DFT results

- ordered Ga0.2Al0.8As [I-4m2]: vdW-DF (remark: doubtful) electron band mass 0.19 m₀
- CuAg3C4N4S4 [P1]: DFT-PBEsol electron band mass 0.67 m₀
- Ba2Mg2Sb3 [C2/m]: DFT-PBEsol (remark: doubtful: the gap is so narrow that the bands may be inverted) electron band mass 0.37 m₀
- TiMnIrGe [F-43m]: MS2 electron band mass 0.55 m₀